Calculated properties

formula	space group	system	functional	maximum distance from Nb to its first-shell neighbors [Å]	out-of-plane strain ε_⊥ for the (001) orientation [%]
WNbO4	Cmmm	(001)-plane biaxial strain: +1%	PBE	2.099	-0.722